- GaN(0001) surface precovered with 3/4 ML NH2 and 1/4 ML NH3 atop Ga, with 1.0 HF per nm² then adsorbed, 1.05 nm² cell: r2SCAN+rVV10 (remark: the polar slab has an unscreened field) change in vacuum level on surface modification, aligned to the potential in the slab interior -0.13 eV
- In-P hydrolysis step in acidic wet etching of InP (modeled by the In(OH)2(H2O)-PH2 cluster) with aqueous H3O⁺, no further explicit waters, etchant at 1 mol/L, hydrolysis: r2SCAN-D4/SMD//B3LYP-D4 (remark: this method missed its lab check; the change with temperature is unreliable; the metal has fewer neighbors than in many solids, so may react far more easily than its film; the metal may hold too few waters; with so few waters the barrier may be far off; ωB97M-V's barriers on metals are below measured ones) log10 of the pseudo-first-order Eyring rate constant per bond in s⁻¹ at 80 °C and 1 mol/L etchant -1.8, log10 of the pseudo-first-order Eyring rate constant per bond in s⁻¹ at 160 °C and 1 mol/L etchant 0.6
- single Nb adatom on unpassivated W-terminated WC(0001): transition-state theory on rev-vdW-DF2 with r2SCAN+rVV10's prefactor (remark: the same calculation in r2SCAN+rVV10 missed its lab check on barriers) jump rate per path along the easiest diffusion direction at 25 °C 880000 s⁻¹, jump rate per path along the easiest diffusion direction at 100 °C 1.8e+07 s⁻¹, jump rate per path along the easiest diffusion direction at 250 °C 5.7e+08 s⁻¹, jump rate per path along the easiest diffusion direction at 400 °C 3.8e+09 s⁻¹
- HF attack on the Si–H bond of SiF3-H in aqueous solution, with H3O⁺ present, 3 further explicit waters, etchant at 1 mol/L, its parts already together, an alternative to the lowest path found, associative path: DLPNO-CCSD(T)/CBS//B3LYP-D4 plus ωB97M-V/SMD solvation (remark: this method missed its lab check) Gibbs energy of activation at 25 °C taken as the largest increase from the reactants or any preceding minimum 76.2 kJ/mol
- reaction Pt(MeCp)(CH3)3* + H* → Pt(MeCp)(CH3)2* + CH4* on Pt(111): harmonic transition-state theory on RPBE//rev-vdW-DF2 (remark: an adsorbate's ring lies on the surface, and has nearly left its metal) log10(k_rev/s⁻¹) at 300 °C, per site at unit coverages -12.1
- 3C-SiC (F-43m, #216), Rh_Si, 3C polytype, charge -1, spin 1, about Cs symmetry: HSE06 hybrid DFT (remark: the ground state is unsure) total spin population on the C atoms 0.76 electrons, total spin population on the Rh atoms 0.64 electrons, total spin population on the Si atoms 0.60 electrons
- HCOOH* dissociation to CHOH* + O* at the (100) surface of iridium: rev-vdW-DF2 (remark: not checked against measurements) surface reaction energy ΔE, each adsorbate in its own cell -0.16 eV
- Sn_3 cluster on Si(100)-(2×1) with H on both dimer atoms, one apiece, lowest form found, unreacted with the surface: rev-vdW-DF2 (remark: the same calculation in r2SCAN+rVV10 missed its lab check; the intact adatom is only metastable; rests on an intact structure that is metastable against reacting with the surface; the heaped form may be barely stable, or a saddle) energy per atom to break the cluster up completely into isolated adatoms on the surface 1.04 eV, energy to remove one atom from the cluster as an isolated adatom 1.49 eV
- N diffusion in bulk Ru: r2SCAN meta-GGA (remark: this method missed its lab check) E(substitutional N) − E(most stable N state there) 1.59 eV, energy of the N interstitial relative to the lowest-energy N configuration there 0.00 eV
- reactant complex of the gas-phase protonolysis Cu(acac)2 + CH3CH(CH3)OH → Cu(CH3CH(CH3)O)(acac) + Hacac, doublet; Hacac: acetylacetone (enol), acac: acetylacetonate: ωB97X-D3(BJ) Cu–O separation for the bond that undergoes scission in the reaction 1.95 Å, MBO of the Cu–O bond that breaks in the reaction 1.07, H–O separation for the bond that undergoes scission in the reaction 0.97 Å, MBO of the H–O bond that breaks in the reaction 0.96, Cu–O distance (bond formed in the reaction) 2.40 Å, MBO(Cu–O) for the bond formed during the reaction 0.11
- 2H-MoTe2 (P63/mmc), Ge on Mo's site: HSE06 hybrid DFT (remark: a charge may not be stable) minimum stable charge state -2 e
- O2_i molecule in a-In-Ga-Zn-O at an In:Ga:Zn atomic ratio of 2:1:3, mean over sites beside voids, Fermi level at the conduction band minimum, against O2 gas: HISS (remark: a learned potential made the glass; not checked against measurements, and a related check on crystals missed; without dispersion) energy required to form the defect in charge state -1 0.35 eV